Computed values

Formula & Space group & Method & Bulk modulus B$_0$ [GPa] \\
\hline
rhombohedral Co$_2$Y$_5$B$_6$ & R-3m & r²SCAN & 104 \\
monoclinic Ni$_4$Fe$_3$V$_2$ & C2/m & r²SCAN & 182 \\
hexagonal Y$_2$O$_2$S & P-3m1 & r²SCAN & 127 \\
rhombohedral Ru$_3$FeY$_2$ & R-3m & r²SCAN & 152 \\
tetragonal Ga$_3$Ru$_4$Cr & I4/mmm & r²SCAN & 221 \\
Ba2AuGe & Cmcm & r²SCAN & 26 \\
monoclinic ZnSeO$_3$ & P2$_1$/c & r²SCAN & 50 \\
orthorhombic Mn$_6$V$_5$Ta & Cmmm & r²SCAN & 92 \\
monoclinic MoCsP$_2$O$_7$ & P2$_1$/c & r²SCAN+U & 60 \\
monoclinic CoZrSc & Cm & r²SCAN & 87 \\
tetragonal La$_4$Ba$_2$Sb$_3$N$_2$ & I4/mmm & r²SCAN+rVV10 & 55 \\
PtSb2 & Pnnm & r²SCAN & 112 \\